Simulation summary

uncovered (111) face of platinum, surface Pt atom (bonded to 9 Pt, and to Mo of the adsorbate; 0.1 Å below the adsorbate-free surface's top heavy atom) beside the adsorbed product of the step Mo(CO)6 → Mo(CO)5* + CO*, coverage 0.94 per nm²
functional: r2SCAN ΔSCF on r2SCAN+rVV10 geometries
remark: its lab check passed, but had no case like this; the program warned about the relaxation's electronic state; the product may have lower forms
Pt 4f7/2 core-electron binding energy (CEBE) from EF on a scale anchored to one measured line: 71.27 eV
Pt 4f7/2 CLS relative to the substrate component: 0.21 eV
Pt 4f7/2 XPS shift due to initial-state effects, measured from the substrate's own peak: 0.03 eV
ΔBE_final(Pt 4f7/2) vs. substrate peak: 0.18 eV